Calculated properties

Formula, Space group, System, Method, Work function φ [eV]
Sr3Zn3Te2O12, Ia-3d, (110) surface, r²SCAN+rVV10, 5.6
Ti6CN5, #12, (10-1) face, r²SCAN, 2.9
FeNi2Zn, #139, (112) face, r²SCAN, 4.8
half-Heusler LiGaSn, -, (210) face, r²SCAN, 3.9
PdCr2O6, #10, (10-1) face, r²SCAN, 6.7
IrSi2, Fm-3m, (111) surface, r²SCAN, 5.1
Sc2W5B7, #63, (130) face, r²SCAN, 4.2
CoBe12, #139, "(310) face, spin-restricted", r²SCAN, 4.5